InSb (Pmna), under uniaxial strain of +1.5% in the [001] direction
functional: r2SCAN
largest Sb–ligand distance in the first coordination shell: 3.206 Å
mean strain normal to the load axis: -0.317 %

Pt3Ge (P63/mmc)
functional: PBEsol
DOS within ~0.2 eV of EF: 0.743 states/eV per atom

VNbTi2O8F2 (Cm), constrained to the Zr2NbVO8F2 lattice
functional: PBEsol
calculated energy band gap: 2.30 eV

TiCuIn2S4 (Amm2)
functional: PBEsol
cell volume per atom: 22.7 Å³ per atom